DFT results

Formula; Symmetry; System; Method; Calculated minimum direct energy gap [eV]
Rb3KCu2Sb2; Pm; -3.6% uniaxial strain along [100], other dimensions held; GGA-PBEsol; 1.112